DFT results

1. P$_2$Te$_4$O$_{13}$ (P2$_1$/c): DD-r²SCANH with spin-orbit coupling E$_g$^dir − E$_g$ (DD-r2SCANH) 0.00 eV
2. CuNi$_2$O$_4$ (C2/m): r²SCANh calculated lowest direct bandgap 0.84 eV, mass per unit volume 6.01 g/cm^3, decomposition energy (negative if stable) 106 meV per atom
3. YBi$_{15}$O$_{24}$ (Pm): r2SCAN meta-GGA mass per unit volume 8.78 g/cm^3, decomposition energy (negative if stable) 34 meV per atom, E$_{coh}$ 4.08 eV/atom
4. Cr$_5$O$_{12}$ (Pbcn): r²SCAN+U bulk modulus 68 GPa
5. Zr$_4$C$_3$ (C2/m): r2SCAN meta-GGA bulk modulus 176 GPa
6. NaHSO4·H2O (Cc): derived from HSE06, and from the study of self-trapping (r²SCAN+rVV10, with the carrier's self-interaction removed), with any spin-orbit correction calculated E$_g$ (incl. any SOC shift) − STH level depth 4.05 eV
7. Hf$_3$Se$_2$ (I4/mmm): r²SCAN+rVV10 E$_{exfol}$ 31.6 meV/Å²
8. Mg$_3$Pt$_3$Zn$_2$ (P6$_3$/mcm): r2SCAN meta-GGA net magnetic moment μ 0.00 μB/atom